Simulation summary

Task: estimate the r2SCAN+rVV10 result for Na1 Sb2 Sn2 (R-3m).
Answer: formation enthalpy -0.20 eV per atom

Task: estimate the r²SCAN result for Ca1 P2 Pt5 (Immm).
Answer: formation enthalpy -0.70 eV per atom

Task: estimate the r2SCAN+rVV10 result for Cs2 H2 Te1 (C2/c).
Answer: formation enthalpy -0.77 eV per atom

Task: estimate the r²SCAN result for Sc4AsP3 (Cmmm).
Answer: formation enthalpy -1.66 eV per atom

Q: What does r2SCAN+rVV10 give for C<sub>14</sub>H<sub>12</sub>ClNO<sub>3</sub> (P-1)?
A: The formation enthalpy is -0.22 eV per atom.

Task: estimate the r2SCAN+rVV10 result for Cs3 I8 K3 Sr1 (R-3m).
Answer: formation enthalpy -1.76 eV per atom

Q: What does r²SCAN give for Ru4 Sc3 Ta1 (I4/mmm)?
A: The formation enthalpy is -0.66 eV per atom.

Task: estimate the r²SCAN result for S8 Zr21 (I4/m).
Answer: formation enthalpy -1.02 eV per atom

Task: estimate the r2SCAN+rVV10 result for Nb2 Rb3 S11 (P2<sub>1</sub>/c).
Answer: formation enthalpy -1.01 eV per atom

Q: What does r²SCAN give for Pd3Sn4 (C2/m)?
A: The formation enthalpy is -0.42 eV per atom.

Task: estimate the r²SCAN result for YPt2Zn9 (I41/amd).
Answer: formation enthalpy -0.45 eV per atom

Task: estimate the r2SCAN+rVV10 result for HfTiTe4 (P2/m).
Answer: formation enthalpy -0.89 eV per atom

Task: estimate the r²SCAN result for Sc6 Te2 V1 (P-62m).
Answer: formation enthalpy -0.62 eV per atom

Q: What does r²SCAN give for In1 Nb2 Zn1 (I4/mmm)?
A: The formation enthalpy is -0.10 eV per atom.

Q: What does r2SCAN+U+rVV10 give for Br6 Co1 Mg2 (P-31m)?
A: The formation enthalpy is -1.36 eV per atom.

Task: estimate the r²SCAN result for Ag3 Cu1 Se3 (C2/m).
Answer: formation enthalpy -0.07 eV per atom

Q: What does r²SCAN give for At2 Be1 O6 (P2<sub>1</sub>)?
A: The formation enthalpy is -0.84 eV per atom.

Q: What does r2SCAN+rVV10 give for Bi5 Mg7 (C2/m)?
A: The formation enthalpy is -0.22 eV per atom.

Q: What does r²SCAN give for Ga4 In1 Ir1 Y1 (P4/mmm)?
A: The formation enthalpy is -0.58 eV per atom.

Q: What does r2SCAN+rVV10 give for C<sub>14</sub>H<sub>12</sub>N<sub>6</sub>O<sub>6</sub>Zn (P2<sub>1</sub>/c)?
A: The formation enthalpy is -0.36 eV per atom.

Q: What does r²SCAN give for Cu2 N1 Nb3 (P4<sub>1</sub>32)?
A: The formation enthalpy is -0.51 eV per atom.

Q: What does r2SCAN+rVV10 give for Pd1 Se4 U1 (P2/m)?
A: The formation enthalpy is -0.84 eV per atom.

Q: What does r²SCAN give for Cu2 Pd8 Rh1 (C2/m)?
A: The formation enthalpy is -0.01 eV per atom.

Task: estimate the r²SCAN result for ReIr3 (P63/mmc).
Answer: formation enthalpy -0.14 eV per atom